Simulation summary

We ran r²SCAN+rVV10 with HSE06 band edges on the Si (100)/B6O (10-11) interface and found that its E_v(Si) - E_v(B6O) is 0.574 eV and its E_c(Si) - E_c(B6O) is -1.11 eV.

We ran r²SCAN+rVV10 with HSE06 band edges on P-3m1 CaCd2P2(0001) on P21/c TaON(100) and found that its E_v(CaCd2P2) - E_v(TaON) is 2.63 eV and its E_c(CaCd2P2) - E_c(TaON) is 1.17 eV.

When the BAs (110)/Zn2SnO4 (010) [spinel (110)] interface is calculated with r²SCAN+rVV10 with HSE06 band edges, the E_v(BAs) - E_v(Zn2SnO4) is 2.18 eV and the E_c(BAs) - E_c(Zn2SnO4) is 1.12 eV.

We ran r²SCAN+rVV10 with HSE06 band edges on the NdRhO3 (100)/rhombohedral Al2O3 (11-23) interface (remark: 4f levels left out) and found that its E_v(NdRhO3) - E_v(Al2O3) is 1.07 eV and its E_c(NdRhO3) - E_c(Al2O3) is -4.86 eV.

When the ZnTe (111)B/Mg4Ta2O9 (0001) interface is calculated with r²SCAN+rVV10 with HSE06 band edges, the E_v(ZnTe) - E_v(Mg4Ta2O9) is 2.81 eV and the E_c(ZnTe) - E_c(Mg4Ta2O9) is -1.04 eV.

We ran r²SCAN+rVV10 with HSE06 band edges on the Cu3NbSe4 (110)/CuGaS2 (101) interface and found that its E_v(Cu3NbSe4) - E_v(CuGaS2) is -0.0594 eV and its E_c(Cu3NbSe4) - E_c(CuGaS2) is -0.0946 eV.

When C2/c CaGa4O7(20-1) on P63/mmc BN(0001), fit 2 is calculated with r²SCAN+rVV10 with HSE06 band edges, the E_v(CaGa4O7) - E_v(BN) is -1.14 eV and the E_c(CaGa4O7) - E_c(BN) is -2.17 eV.

When the LaN (100)/CaP (10-10) interface is calculated with r²SCAN+rVV10 with HSE06 band edges, the E_v(LaN) - E_v(CaP) is -0.799 eV and the E_c(LaN) - E_c(CaP) is -1.18 eV.

When the InN (0001)A/PtS2 (0001) interface is calculated with r²SCAN+rVV10 with HSE06 band edges, the E_v(InN) - E_v(PtS2) is -1.02 eV and the E_c(InN) - E_c(PtS2) is -1.54 eV.

When the SnSe2 (0001)/GaPO4 (0001) interface is calculated with r²SCAN+rVV10 with HSE06 band edges, the E_v(SnSe2) - E_v(GaPO4) is 1.74 eV and the E_c(SnSe2) - E_c(GaPO4) is -3.71 eV.

We ran r²SCAN+rVV10 with HSE06 band edges on the hexagonal MoS2 (0001)/CuInSe2 (110) interface and found that its E_v(MoS2) - E_v(CuInSe2) is -0.124 eV and its E_c(MoS2) - E_c(CuInSe2) is 0.580 eV.

When I-4 InPS4(100) on P63/mmc GaS(0001) is calculated with r²SCAN+rVV10 with HSE06 band edges, the E_v(InPS4) - E_v(GaS) is -1.30 eV and the E_c(InPS4) - E_c(GaS) is -0.115 eV.